DFT results

crystal & case & theory & remark & E$_{vac}$(with adsorbate) − E$_{vac}$(without adsorbate) [eV] \\
\hline
bare α-Al2O3(0001) & reacted CF3COOH (split into C2F3O2 (on Al) and H (on O)), coverage 0.73 per nm² & r2SCAN on r2SCAN+rVV10 geometries & other products may be lower & 0.36 \\
hydroxylated α-cristobalite SiO$_2$(101) (single silanols, 4.9 OH/nm²) & adsorbed product of the step Hf-O-H* + SiCl4 → Hf-O-SiCl3* + HCl (earlier: HfCl4 binds at O-H and loses Cl as HCl, then H2O replaces the grafted group's Cl with OH, releasing HCl (three times)), at a coverage of 0.61/nm² & r2SCAN on r2SCAN+rVV10 geometries & the product may have lower forms & -0.15 \\
β-Si3N4(0001) with 6.0 NH2 and 6.0 NH per nm² & intact adsorbed SnCl4, coverage 0.67 per nm² & r2SCAN on r2SCAN+rVV10 geometries & - & 1.44 \\
hydroxylated (-111) face of monoclinic-phase HfO$_2$ bearing 2.3 terminal and 2.3 bridging OH groups per square nanometer & adsorbed product of the step O-H* + MoCl5 → O-MoCl4* + HCl, at a coverage of 0.76/nm² & r2SCAN on r2SCAN+rVV10 geometries & the product may have lower forms & 0.84 \\
monoclinic ZrO$_2$(-111) hydroxylated to 4.5 bridged OH groups/nm² & reacted HexSH (split into C6H13S (on Zr) and H (on O)), at a coverage of 0.75/nm² & r2SCAN on r2SCAN+rVV10 geometries & other products may be lower & 0.00 \\
bare Si(100) p(2×2) surface with tilted dimers & intact adsorbed ZrCp(NMe2)3, at a coverage of 0.85/nm² & r2SCAN on r2SCAN+rVV10 geometries & partly dissociated, with a bond stretched by over 18% & -1.72 \\
hydroxylated anatase TiO$_2$(001) at a terminal OH coverage of 4.7 nm⁻² & adsorbed product of the step OH* + aniline → NHPh* + H2O, at a coverage of 0.78/nm² & r2SCAN on r2SCAN+rVV10 geometries & the real surface's full reconstruction is left out; the product may have lower forms & -0.32 \\
InGaZnO$_4$ (amorphous, 6.9 surface OH per nm²) & intact adsorbed Hf(NMe2)4, at a coverage of 0.86/nm² & r2SCAN on r2SCAN+rVV10 geometries & one small patch, and a learned potential made the glass; the surface is metastable, as it has a lower form & -0.36 \\
AlN(10-10), with one OH on each top Al and one H on each top N & adsorbed product of the step O-H* + Hf(NMe2)4 → O-Hf(NMe2)3* + HNMe2, coverage 1.08 per nm² & r2SCAN on r2SCAN+rVV10 geometries & the surface is metastable, as it has a lower form; the product may have lower forms & 0.24 \\
dimerized (100) surface of Si$_{0.5}$Ge$_{0.5}$ with (2×1) periodicity and one hydrogen atom adsorbed on each dimer atom & adsorbed product of the step Si-H* + HfCl4 → Si-HfCl3* + HCl, at a coverage of 0.82/nm² & r2SCAN on r2SCAN+rVV10 geometries & one random arrangement of the alloy; the product may have lower forms & 0.12 \\